Calculated properties

Task: estimate the LAK on r2SCAN geometries result for a Ga atom (bonded to 4 O; 3.09 Å from the defect) at an O vacancy holding one H (charge +1; as H on metal; the missing O was bonded to 3 In and 1 Zn; nearest metals Zn at 2.0 Å, In at 2.0 Å, In at 2.7 Å, In at 3.1 Å and Ga at 3.3 Å) in amorphous phase of InGaZnO4 (3 K/ps quench) (remark: such values missed their lab check; a learned potential made the glass).
Answer: nuclear quadrupole coupling constant C_Q of ⁷¹Ga 7.5 MHz

Task: estimate the r2SCAN with semicore states result for a Ga atom (bonded to 5 O at 1.89 to 1.95 Å) in amorphous Ga2O3 (defect-free, quenched sample 1) (remark: such values missed their lab check; a learned potential made the glass).
Answer: nuclear quadrupole coupling constant C_Q of ⁷¹Ga 13.6 MHz

Task: estimate the r2SCAN meta-GGA result for a Ga atom (bonded to 4 O; 3.41 Å from the defect) at an O vacancy (charge 0; the missing O was bonded to 1 Ga and 2 Zn; nearest metals Zn at 1.3 Å, Ga at 1.8 Å, Zn at 2.8 Å, Ga at 3.0 Å and Zn at 3.1 Å) in Ga-Zn-O in the amorphous phase (Ga:Zn at. ratio 2:1) (remark: such values missed their lab check; a learned potential made the glass; includes a lasting rearrangement of the glass).
Answer: nuclear quadrupole coupling constant C_Q of ⁷¹Ga -14.1 MHz and EFG tensor asymmetry 0.32

Task: estimate the HSE06 on r2SCAN geometries result for a Ga atom (bonded to 5 O; 3.25 Å from the defect) at an O vacancy holding two H (charge +2; as one H on metal and a hydroxyl; the missing O was bonded to 2 In, 1 Ga and 1 Zn; nearest metals Ga at 1.9 Å, Zn at 2.4 Å, In at 2.7 Å, In at 3.0 Å and In at 3.7 Å) in amorphous In-Ga-Zn oxide (In:Ga:Zn = 3:2:1) (remark: such values missed their lab check; a learned potential made the glass).
Answer: nuclear quadrupole coupling constant C_Q of ⁷¹Ga 4.6 MHz

Task: estimate the r2SCAN meta-GGA result for a Ga atom (bonded to 4 O; 3.41 Å from the defect) at interstitial H (charge -1; as H on metal; nearest metals Zn at 1.7 Å, Zn at 1.7 Å, Ga at 2.8 Å, Ga at 3.0 Å and Ga at 3.4 Å) in amorphous In-Ga-Zn oxide (In:Ga:Zn = 1:3:2) (remark: such values missed their lab check; a learned potential made the glass; usually not the lowest form at this charge).
Answer: nuclear quadrupole coupling constant C_Q of ⁷¹Ga -16.0 MHz and EFG tensor asymmetry 0.14

Q: What does r2SCAN meta-GGA give for a Ga atom (bonded to 4 O at 1.79 to 1.87 Å) (the lower in coupling of 2 such) in amorphous multicomponent oxide with In, Ga and Zn cations in a mole ratio of 2:1:2 (pristine, quenched model 4) (remark: such values missed their lab check; a learned potential made the glass)?
A: The nuclear quadrupole coupling constant C_Q of ⁷¹Ga is -21.2 MHz and the EFG tensor asymmetry is 0.02.

Task: estimate the LAK on r2SCAN geometries result for a Ga atom (bonded to 5 O; to 6 O without the defect; 3.67 Å from the defect) at an O vacancy holding two H (charge 0; as two H on metals; the missing O was bonded to 3 In and 1 Zn; nearest metals In at 1.9 Å, In at 2.5 Å, In at 2.5 Å, Zn at 2.6 Å and In at 3.6 Å) in amorphous multicomponent oxide with In, Ga and Zn cations in a mole ratio of 5:1:3 (remark: such values missed their lab check; a learned potential made the glass; the sign means little, as η is near 1).
Answer: nuclear quadrupole coupling constant C_Q of ⁷¹Ga -17.3 MHz

Task: estimate the LAK on r2SCAN geometries result for a Ga atom (bonded to 5 O; 2.97 Å from the defect) at interstitial H (charge +1; as a hydroxyl; nearest metals Ga at 2.5 Å, In at 2.7 Å, Zn at 2.7 Å, In at 2.9 Å and Ga at 2.9 Å) in amorphous multicomponent oxide with In, Ga and Zn cations in a mole ratio of 1:2:1 (remark: such values missed their lab check; a learned potential made the glass).
Answer: nuclear quadrupole coupling constant C_Q of ⁷¹Ga -30.1 MHz

Q: What does LAK on r2SCAN geometries give for a Ga atom (bonded to 6 O; 2.85 Å from the defect) at interstitial H (charge -1; as H on metal; nearest metals Ga at 1.8 Å, In at 1.9 Å, In at 2.7 Å, Ga at 2.9 Å and Ga at 3.4 Å) in In-Ga-O in the amorphous phase (In:Ga at. ratio 1:2) (remark: such values missed their lab check; a learned potential made the glass; usually not the lowest form at this charge)?
A: The nuclear quadrupole coupling constant C_Q of ⁷¹Ga is 29.6 MHz.

Task: estimate the LAK on r2SCAN geometries result for a Ga atom (bonded to 4 O; 3.79 Å from the defect) at interstitial H (charge -1; as H on metal; nearest metals Zn at 1.7 Å, Zn at 1.8 Å, Zn at 2.4 Å, Zn at 2.6 Å and Zn at 2.6 Å) in amorphous multicomponent oxide with In, Ga and Zn cations in a mole ratio of 1:1:4 (remark: such values missed their lab check; a learned potential made the glass; usually not the lowest form at this charge).
Answer: nuclear quadrupole coupling constant C_Q of ⁷¹Ga 11.6 MHz

Task: estimate the HSE06 on r2SCAN geometries result for a Ga atom (bonded to 4 O at 1.80 to 1.95 Å) in amorphous In-Ga-Zn oxide (In:Ga:Zn = 2:3:1) (defect-free, quenched sample 1) (remark: such values missed their lab check; a learned potential made the glass).
Answer: nuclear quadrupole coupling constant C_Q of ⁷¹Ga 21.1 MHz

Task: estimate the HSE06 on r2SCAN geometries result for a Ga atom (bonded to 4 O at 1.83 to 1.92 Å) in amorphous In-Ga-Zn oxide (In:Ga:Zn = 1:3:6) (defect-free, quenched sample 4) (remark: such values missed their lab check; a learned potential made the glass).
Answer: nuclear quadrupole coupling constant C_Q of ⁷¹Ga -11.3 MHz

Task: estimate the r2SCAN meta-GGA result for a Ga atom (neighbours O at 1.84, 1.86 and 1.88 Å; H at 1.72 and 1.91 Å; nearest metal In at 3.02 Å; 1.72 Å from the defect) at an O vacancy holding two H (charge 0; as two H on metals; the missing O was bonded to 2 In and 2 Ga; nearest metals Ga at 1.7 Å, Ga at 2.2 Å, In at 2.4 Å, In at 2.4 Å and Zn at 3.6 Å) in amorphous multicomponent oxide with In, Ga and Zn cations in a mole ratio of 4:2:3 (remark: such values missed their lab check; a learned potential made the glass).
Answer: nuclear quadrupole coupling constant C_Q of ⁷¹Ga 23.4 MHz and EFG tensor asymmetry 0.52

Q: What does LAK on r2SCAN geometries give for a Ga atom (bonded to 4 O; 3.69 Å from the defect) at an O vacancy (charge +2; the missing O was bonded to 1 In and 2 Ga; nearest metals Ga at 2.0 Å, In at 2.4 Å, Ga at 2.5 Å, Ga at 3.4 Å and Ga at 3.7 Å) in In-Ga-O in the amorphous phase (In:Ga at. ratio 1:5) (remark: such values missed their lab check; a learned potential made the glass; the structure isn't a minimum in HSE06; includes a lasting rearrangement of the glass)?
A: The nuclear quadrupole coupling constant C_Q of ⁷¹Ga is 23.6 MHz.

Q: What does HSE06 on r2SCAN geometries give for a Ga atom (bonded to 5 O; 2.70 Å from the defect) at interstitial H (charge -1; as a hydroxyl; nearest metals Ga at 2.4 Å, In at 2.4 Å, Ga at 2.4 Å, In at 2.7 Å and Ga at 2.7 Å) in In-Ga-O in the amorphous phase (In:Ga at. ratio 2:1) (remark: such values missed their lab check; a learned potential made the glass; the structure isn't a minimum in HSE06; metals trap two of the electrons, and in HSE06 such forms are almost never as stable as charge +1)?
A: The nuclear quadrupole coupling constant C_Q of ⁷¹Ga is -25.2 MHz.

Q: What does r2SCAN meta-GGA give for a Ga atom (bonded to 4 O; 3.29 Å from the defect) at an O vacancy holding one H (charge -1; as H on metal; the missing O was bonded to 1 Ga and 2 Zn; nearest metals Zn at 1.6 Å, Zn at 1.9 Å, Ga at 2.0 Å, Zn at 2.9 Å and Ga at 3.3 Å) in amorphous In-Ga-Zn oxide (In:Ga:Zn = 1:1:2) (remark: such values missed their lab check; a learned potential made the glass; it may ionize in a larger cell; metals trap two of the electrons, and in HSE06 such forms are almost never as stable as charge +1)?
A: The nuclear quadrupole coupling constant C_Q of ⁷¹Ga is 12.8 MHz and the EFG tensor asymmetry is 0.83.

Task: estimate the LAK on r2SCAN geometries result for a Ga atom (bonded to 4 O; 2.91 Å from the defect) at interstitial H (charge -1; as a hydroxyl; nearest metals Ga at 2.4 Å, Ga at 2.4 Å, Zn at 2.9 Å, Ga at 2.9 Å and Ga at 3.3 Å) in Ga-Zn-O in the amorphous phase (Ga:Zn at. ratio 5:1) (remark: such values missed their lab check; a learned potential made the glass; metals trap two of the electrons, and in HSE06 such forms are almost never as stable as charge +1).
Answer: nuclear quadrupole coupling constant C_Q of ⁷¹Ga -16.3 MHz

Q: What does HSE06 on r2SCAN geometries give for a Ga atom (bonded to 5 O; to 4 O without the defect; 3.12 Å from the defect) at an O vacancy holding two H (charge +2; as one H on metal and a hydroxyl; the missing O was bonded to 2 In, 1 Ga and 1 Zn; nearest metals In at 2.0 Å, In at 2.2 Å, Ga at 2.2 Å, Zn at 2.9 Å and Ga at 3.4 Å) in amorphous multicomponent oxide with In, Ga and Zn cations in a mole ratio of 3:1:2 (remark: such values missed their lab check; a learned potential made the glass)?
A: The nuclear quadrupole coupling constant C_Q of ⁷¹Ga is 24.7 MHz.

Q: What does r2SCAN meta-GGA give for a Ga atom (bonded to 5 O; 3.22 Å from the defect) at an O vacancy (charge 0; the missing O was bonded to 1 In and 2 Ga; nearest metals Ga at 2.0 Å, In at 2.0 Å, Ga at 2.7 Å, Ga at 3.2 Å and In at 3.5 Å) in In-Ga-O in the amorphous phase (In:Ga at. ratio 3:1) (remark: such values missed their lab check; a learned potential made the glass)?
A: The nuclear quadrupole coupling constant C_Q of ⁷¹Ga is 11.5 MHz and the EFG tensor asymmetry is 0.73.

Task: estimate the HSE06 on r2SCAN geometries result for a Ga atom (bonded to 5 O at 1.87 to 2.15 Å) in amorphous multicomponent oxide with In, Ga and Zn cations in a mole ratio of 1:4:1 (pristine, quenched model 1) (remark: such values missed their lab check; a learned potential made the glass).
Answer: nuclear quadrupole coupling constant C_Q of ⁷¹Ga 15.1 MHz

Q: What does r2SCAN meta-GGA give for a Ga atom (bonded to 4 O; 3.22 Å from the defect) at interstitial H (charge -1; as a hydroxyl; nearest metals Zn at 2.3 Å, Ga at 2.3 Å, Ga at 2.5 Å, Ga at 3.2 Å and Zn at 3.3 Å) in amorphous Ga-Zn oxide (Ga:Zn = 1:1) (remark: such values missed their lab check; a learned potential made the glass; it may ionize in a larger cell; metals trap two of the electrons, and in HSE06 such forms are almost never as stable as charge +1; includes a lasting rearrangement of the glass)?
A: The nuclear quadrupole coupling constant C_Q of ⁷¹Ga is 9.8 MHz and the EFG tensor asymmetry is 0.29.

Q: What does LAK on r2SCAN geometries give for a Ga atom (neighbours O at 1.82, 1.82 and 1.91 Å; H at 1.54 Å; nearest metal In at 3.01 Å; 1.54 Å from the defect) at interstitial H (charge -1; as H on metal; nearest metals Ga at 1.5 Å, Ga at 2.5 Å, In at 2.6 Å, In at 3.0 Å and In at 3.1 Å) in amorphous multicomponent oxide with In, Ga and Zn cations in a mole ratio of 2:2:1 (remark: such values missed their lab check; a learned potential made the glass; usually not the lowest form at this charge; includes a lasting rearrangement of the glass)?
A: The nuclear quadrupole coupling constant C_Q of ⁷¹Ga is 26.6 MHz and the EFG tensor asymmetry is 0.78.

Task: estimate the HSE06 on r2SCAN geometries result for a Ga atom (with a share of the trapped electrons; neighbours O at 1.91, 1.94 and 2.02 Å; nearest metal Zn at 2.48 Å; 1.62 Å from the defect) at an O vacancy (charge 0; the missing O was bonded to 1 Ga and 2 Zn; nearest metals Ga at 1.6 Å, Zn at 1.6 Å, Zn at 2.8 Å, Zn at 3.0 Å and Zn at 3.3 Å) in amorphous multicomponent oxide with In, Ga and Zn cations in a mole ratio of 2:1:1 (remark: such values missed their lab check; a learned potential made the glass).
Answer: nuclear quadrupole coupling constant C_Q of ⁷¹Ga -26.5 MHz and EFG tensor asymmetry 0.84

Q: What does LAK on r2SCAN geometries give for a Ga atom (bonded to 5 O; 3.37 Å from the defect) at interstitial H (charge -1; as H on metal; nearest metals In at 1.9 Å, In at 2.3 Å, In at 2.7 Å, In at 3.2 Å and Ga at 3.4 Å) in In-Ga-O in the amorphous phase (In:Ga at. ratio 1:1) (remark: such values missed their lab check; a learned potential made the glass; usually not the lowest form at this charge)?
A: The nuclear quadrupole coupling constant C_Q of ⁷¹Ga is -11.1 MHz.

Q: What does r2SCAN meta-GGA give for a Ga atom (bonded to 4 O; 3.73 Å from the defect) at an O vacancy holding one H (charge +1; as H on metal; the missing O was bonded to 2 Ga and 1 Zn; nearest metals Ga at 1.8 Å, Zn at 1.9 Å, Zn at 2.5 Å, Ga at 3.2 Å and Zn at 3.6 Å) in Ga-Zn-O in the amorphous phase (Ga:Zn at. ratio 1:2) (remark: such values missed their lab check; a learned potential made the glass; includes a lasting rearrangement of the glass)?
A: The nuclear quadrupole coupling constant C_Q of ⁷¹Ga is 11.4 MHz and the EFG tensor asymmetry is 0.24.

Q: What does HSE06 on r2SCAN geometries give for a Ga atom (bonded to 4 O; 2.74 Å from the defect) at interstitial H (charge -1; as a hydroxyl; nearest metals Zn at 2.3 Å, Zn at 2.3 Å, Zn at 2.5 Å, In at 2.6 Å and Ga at 2.7 Å) in amorphous multicomponent oxide with In, Ga and Zn cations in a mole ratio of 5:1:6 (remark: such values missed their lab check; a learned potential made the glass; it may ionize in a larger cell; metals trap two of the electrons, and in HSE06 such forms are almost never as stable as charge +1; includes a lasting rearrangement of the glass)?
A: The nuclear quadrupole coupling constant C_Q of ⁷¹Ga is -9.9 MHz.